Simulation summary

Within r2SCAN+U+rVV10, rhombohedral CrF3·9H2O (R3, rhombohedral) is found to have a spin splitting between the valence band edges of 1.32 eV and an onset of opposite-spin states above the bottom of the conduction band of 0.54 eV.